Calculated properties

Task: estimate the LDA result for SnCuLa3Se7 in P6_3.
Answer: calculated max. energy gap near E_F 1.263 eV and calculated HOMO-LUMO energy gap ΔE_HL 1.263 eV

Q: What does GGA-PBEsol give for Ru8Ir in I4/mmm?
A: The average DOS within approximately ±0.4 eV of the Fermi level is 1.014 states/eV per atom.

Q: What does HSE give for a substitutional arsenic impurity at the tellurium site (AsTe) (site 3 of 4) in Zn6MgS3Te4 in Cm (1 of 12 replaced)?
A: The calculated max. energy gap near E_F is 1.724 eV and the calculated HOMO-LUMO energy gap ΔE_HL is 0.000 eV.

Task: estimate the r²SCAN result for Bi substituting for S (next to 1 Ag, 2 Y and 1 Zr) in YAgZrS4 in Imma (1 in 16).
Answer: lattice constant a 7.604 Å, b 7.991 Å, length of lattice vector c 11.12 Å, doped-site bond distance d_avg, averaged over the 4 nearest neighbours 2.973 Å and volumetric strain based on volume per atom 1.909 %

Q: What does GGA-PBEsol give for Ga2PdY2(010) surface in C2/m (film 8.6 angstroms in thickness)?
A: The surface energy γ is 1.47 J/m2.

Q: What does GGA-PBEsol give for InPd3La2Si4 in P-4m2?
A: The average DOS within approximately ±0.4 eV of the Fermi level is 0.332 states/eV per atom.

Task: estimate the r²SCAN+rVV10 result for YTaO4 in I41/amd.
Answer: electron band mass 0.61 m0

Task: estimate the PET-OMat-S (machine-learned potential) result for VTmO4 in I4_1/a.
Answer: Hill-averaged shear modulus G_H 59.97 GPa, VRH Young's modulus 158.6 GPa, C11 255.8 GPa, C12 116.6 GPa, C13 98.06 GPa and C33 210.0 GPa

Q: What does SevenNet-0+D3(BJ) (machine-learned potential) give for a substitutional lutetium impurity at the calcium site (LuCa) (site 2 of 2) in two-layer pseudowollastonite (CaSiO3) (1 of 6 replaced)?
A: The substitution energy E_sub is -0.11 eV.

Task: estimate the GGA-PBEsol result for In6Co4Ca in I-42m.
Answer: C13 72.44 GPa, C33 140.8 GPa, C44 44.28 GPa, maximum local spin moment 0.804 μ_B, VRH Poisson's ratio 0.316 and polycrystalline longitudinal elastic wave velocity v_l 4.259 km/s

Task: estimate the r²SCAN result for a neutral native osmium interstitial (Os_i) in OsRuTe4 in P2/m (supercell of 24 atoms).
Answer: maximum host-atom displacement 2.537 Å

Q: What does r²SCAN give for a substitutional yttrium impurity at the iridium site (YIr) (site 2 of 2) in Ir3Fe in P4/mmm (1 of 24 replaced) (remark: doubtful: it includes the strain energy of another functional's geometry)?
A: The substitution energy E_sub is 0.06 eV.

Task: estimate the vdW-DF3-opt2 result for a neutral magnesium-on-yttrium antisite (MgY) in Y3MgN in Pm-3m (supercell of 40 atoms).
Answer: average DOS within approximately ±0.4 eV of the Fermi level 0.837 states/eV per atom

Q: What does MS0 give for Ca5Ba4 in I4/mmm?
A: The average DOS within approximately ±0.4 eV of the Fermi level is 1.400 states/eV per atom.

Task: estimate the HSE result for Ag2CaSe2(11-20) surface in P-3m1 (film 4.3 angstroms in thickness).
Answer: calculated minimum vertical band gap 2.147 eV

Task: estimate the MACE-MPA-0 (machine-learned potential) result for Co3Ru in P-6m2.
Answer: ΔE_f 0.11 eV/atom